Simulation summary

Calculations on a neutral O vacancy in RuBO3 (R-3c) (O-rich) with r²SCAN yield a formation energy of 5.65 eV.
Calculations on a neutral Ni vacancy defect in sigma-Ni₂P₂O₇ (at the Ni-rich extreme) with r2SCAN+U yield a formation energy of 6.07 eV.
Calculations on a neutral O vacancy defect in InBO₃ (No. 146) (at the O-rich extreme) with r²SCAN yield a formation energy of 5.35 eV.
With r²SCAN, we obtain for a neutral Ga vacancy in Hf6IrGa2 (Cmcm) (Ga-rich) a formation energy of 3.08 eV.
With r²SCAN, we obtain for a neutral Co vacancy defect in Al₂₃Cu₆Co₂₁Si₄ (No. 215) (at the Co-rich extreme) a formation energy of 0.46 eV.
With LDA, we obtain for a neutral Zn vacancy defect in Zn₂₄S₂₃ (No. 6) (at the Zn-rich extreme) a formation energy of 0.71 eV.
With r²SCAN, we obtain for a neutral N vacancy defect in Ti₃B₈O₆N₈ (No. 147) (at the N-rich extreme) a formation energy of 6.44 eV.
Calculations on a neutral Nb vacancy defect in NbSr₂Na₃O₆ (No. 70) (at the Nb-rich extreme) with r²SCAN yield a formation energy of 15.55 eV.
With r2SCAN+rVV10, we obtain for a neutral Pb vacancy defect in Pb₃BaS₄ (No. 221) (at the Pb-rich extreme) a formation energy of 2.59 eV.
With r²SCAN, we obtain for a neutral N vacancy defect in ordered Hf₁.₅Zr₀.₅N (No. 12) (at the N-rich extreme) a formation energy of 4.10 eV.
With r²SCAN, we obtain for a neutral Zn vacancy in MgZnSeS (P3m1) (Zn-rich) a formation energy of 4.23 eV.
Calculations on a neutral Ge vacancy defect in SnBe₂Ge₂As₂Te (No. 115) (at the Ge-rich extreme) with r2SCAN+rVV10 yield a formation energy of 0.37 eV.
With r²SCAN, we obtain for a neutral O vacancy in Y2MgNiO6 (P21/c) (O-rich) a formation energy of 3.34 eV.
With r²SCAN, we obtain for a neutral Sn vacancy defect in orthorhombic WSnO₄ (at the Sn-rich extreme) a formation energy of 3.12 eV.
Calculations on a neutral Hf vacancy in KHfON (P4/nmm) (Hf-rich) with r²SCAN yield a formation energy of 11.76 eV.
With r2SCAN+D4, we obtain for a neutral Se vacancy defect in Al₂GaSe₃ (No. 193) (at the Se-rich extreme) a formation energy of 3.46 eV.
With r²SCAN, we obtain for a neutral Ca vacancy in Ca8Au3Si12 (Cmmm) (Ca-rich) a formation energy of 3.48 eV.
With r²SCAN, we obtain for a neutral O vacancy in zircon-type ScAsO4 (I41/amd) (O-rich) a formation energy of 2.69 eV.
With r²SCAN, we obtain for a neutral Ru vacancy in Ca2RuCl6 (C2/m) (Ru-rich) a formation energy of -0.29 eV.
Calculations on a neutral Nb vacancy defect in NbYNa₄O₆ (No. 5) (at the Nb-rich extreme) with PBEsol yield a formation energy of 15.27 eV.
With r²SCAN, we obtain for a neutral O vacancy defect in W₃VNi₄O₁₆ (No. 3) (at the O-rich extreme) a formation energy of 0.85 eV.
Calculations on a neutral Pt vacancy defect in Ga₅Pt₃ (No. 87) (at the Pt-rich extreme) with r²SCAN yield a formation energy of -0.03 eV.
With r2SCAN+rVV10, we obtain for a neutral Ag vacancy defect in VAg₃Se₄ (No. 215) (at the Ag-rich extreme) a formation energy of 0.43 eV.
With PBEsol, we obtain for a neutral Nb vacancy defect in Nb₃YO₆ (No. 8) (at the Nb-rich extreme) a formation energy of 3.64 eV.